Simulation summary

formula  space group  system  theory  remark  result
zinc-blende GaP  F-43m  O on P's site next to Zn on Ga's site, charge 0  DFT-r2SCAN  such values missed their lab check, which had only other elements; one k-point can split like atoms by about 0.3 eV  mean initial-state Ga 2p binding energy shift of 3 atoms at 2.8 Å from the defect centre, relative to the pristine crystal 0.65 eV; mean initial-state P 2p binding energy shift of 3 atoms at 3.0 Å from the defect centre, relative to the pristine crystal -0.28 eV; mean initial-state P 2p binding energy shift of 2 atoms at 3.9 Å from the defect centre, relative to the pristine crystal 0.08 eV; mean initial-state Ga 2p binding energy shift of 2 atoms at 4.0 Å from the defect centre, relative to the pristine crystal -0.10 eV; mean initial-state P 2p binding energy shift of 3 atoms at 4.8 Å from the defect centre, relative to the pristine crystal 0.02 eV; mean initial-state Ga 2p binding energy shift of 3 atoms at 4.9 Å from the defect centre, relative to the pristine crystal -0.07 eV
gallium(III) arsenide (GaAs)  -  Mg_Ga–Ga_As center, q = +3  DFT-r2SCAN  such values missed their lab check, which had only other elements; one k-point can split like atoms by about 0.3 eV  initial-state ΔBE(Ga 2p) vs. defect-free crystal (single atom at r = 2.5 Å from defect center) 0.95 eV; mean initial-state Ga 2p binding energy shift of 2 atoms at 2.6 Å from the defect centre, relative to the pristine crystal 0.96 eV; initial-state ΔBE(Ga 2p) vs. defect-free crystal (single atom at r = 3.8 Å from defect center) 1.22 eV; mean initial-state Ga 2p binding energy shift of 3 atoms at 4.0 Å from the defect centre, relative to the pristine crystal 0.74 eV
wurtzite GaN  P63mc  Ca on Ga's site next to a vacancy of N, charge 0  DFT-r2SCAN  such values missed their lab check, which had only other elements  initial-state Ga 2p core-level binding energy shift relative to the pristine crystal, averaged over 2 atoms at 2.4 Å from the defect center (lower value of 2 inequivalent site types at that distance) 0.61 eV; initial-state Ga 2p core-level binding energy shift relative to the pristine crystal for an atom 2.4 Å from the defect center (higher value of 2 inequivalent site types at that distance) 0.68 eV; mean initial-state Ga 2p binding energy shift of 2 atoms at 3.4 Å from the defect centre, relative to the pristine crystal -0.13 eV